Calculated properties

Al₃CrO₆ in #7 by r2SCAN+U → energy above the hull (EAH) 17 meV atom⁻¹, D_calc 4.31 g/cc
Tl2TeCl6 in Fm-3m by r2SCAN+rVV10 → nearest-neighbour Te–Cl distance 2.54 angstrom, nearest-neighbour Tl–Cl distance 3.54 angstrom
Ba₂TmNbO₆ in #225 by r2SCAN meta-GGA → nearest-neighbour Nb–O distance 2.00 angstrom, nearest-neighbour Tm–O distance 2.20 angstrom, nearest-neighbour Ba–O distance 2.97 angstrom
SrCr2O4 in Pmmn by r2SCAN+U → u_rms(Sr) along a at 298 K 0.087 angstrom, b-axis RMS displacement of Sr at 298 K 0.063 angstrom, Sr c-axis RMS displacement at 298 K 0.081 angstrom, u_rms(Cr) along a at 298 K 0.057 angstrom, b-axis RMS displacement of Cr at 298 K 0.062 angstrom, Cr c-axis RMS displacement at 298 K 0.054 angstrom